{"compound": "Na5AuSb2", "space_group": "R-3m", "method": "MACE-MPA-0 (machine-learned potential)", "frequency of the lowest Γ-point optical mode (negative values denote imaginary frequencies) [1/cm]": 36.35}
{"compound": "YSc2GaN4", "space_group": "R3m", "system": "in the unit cell of YSc2InN4", "method": "DFT-PBE", "frequency of the lowest Γ-point optical mode (negative values denote imaginary frequencies) [1/cm]": 25.11, "orientationally averaged electronic relative permittivity εr,∞": 10.26, "n_avg (long-wavelength limit, mean over directions)": 3.203}
{"compound": "W2MoSi6", "space_group": "C222", "system": "+2.4% (100) biaxial strain, out-of-plane dimension fixed", "method": "DFT-PBEsol", "frequency of the lowest Γ-point optical mode (negative values denote imaginary frequencies) [1/cm]": 141.1}
{"compound": "c-boron monophosphide", "system": "-3% uniaxial deformation along [110], cell otherwise fixed", "method": "GFN1-xTB (tight binding)", "frequency of the lowest Γ-point optical mode (negative values denote imaginary frequencies) [1/cm]": 795.9}
{"compound": "AuAgSc2", "space_group": "Fm-3m", "method": "DFT-PBEsol", "frequency of the lowest Γ-point optical mode (negative values denote imaginary frequencies) [1/cm]": 56.92}
{"compound": "ZrPdSn", "space_group": "F-43m", "method": "DFT-PBE", "frequency of the lowest Γ-point optical mode (negative values denote imaginary frequencies) [1/cm]": 167.5}
{"compound": "cadmium dichloride", "system": "sheet", "method": "PBE+U", "frequency of the lowest Γ-point optical mode (negative values denote imaginary frequencies) [1/cm]": 114.5}
{"compound": "lithium calcium germanate", "space_group": "I-42m", "system": "-1.5% (001) biaxial strain, out-of-plane dimension fixed", "method": "DFT-PBEsol", "frequency of the lowest Γ-point optical mode (negative values denote imaginary frequencies) [1/cm]": 197.1, "orientationally averaged electronic relative permittivity εr,∞": 3.384}